Computed values

When ordered Ta₀.₄Nb₀.₆C (C2/m, No. 12) is calculated with r2SCAN, the mean distance between the carbon site and the 6 closest atoms is 2.237 Å.
We ran PBEsol on ordered Ta₀.₁₂₅Nb₀.₈₇₅C (P2/m, No. 10) and found that its mean distance between the carbon site and the 6 closest atoms is 2.224 Å.